Computed values

According to r2SCAN+rVV10, a (001) slab of CuSb2F12 in P-1 has an ionization energy of 9.37 eV.
According to r2SCAN, VSn2 in Fddd has a formation energy of -0.05 eV/atom.